First-principles data

PBEsol gives diffusion of the Si vacancy along the (114)[1-10] symmetric tilt grain boundary in C11b MoSi2 (remark: not checked against measurements) a defect segregation energy, E_seg, from the MoSi2 bulk to the boundary (negative for attraction) of -2.13 eV.